DFT results

Within PET-OMat-S (machine-learned potential), Hf2ZrCN2 (space group #12) (Immm site ordering) is found to have a total-energy difference E − E(ordered Imm2) of 1.446 meV atom⁻¹.